At the r²SCAN+U level, macedonite (lead(II) titanate) shows a κ_L along a at 300 K (BTE, r2SCAN+U) of 6.67 W m-1 K-1, a κ_lat,b (300 K, BTE, r²SCAN+U) of 6.67 W m-1 K-1, a r²SCAN+U Boltzmann transport lattice thermal conductivity κ_lat along [001] at 300 K of 3.78 W m-1 K-1, a r2SCAN+U Boltzmann-transport lattice thermal conductivity κ_l along the highest-κ direction at 300 K of 6.67 W m-1 K-1, a phonon mean free path at 50% cumulative lattice thermal conductivity at 300 K (BTE, r2SCAN+U) of 24.3 nm and a r2SCAN+U BTE mean phonon thermal conductivity at 300 K neglecting phonon-isotope scattering of 5.72 W m-1 K-1. As measured, it has a thermal conductivity of 2 W/(m K) (single crystal).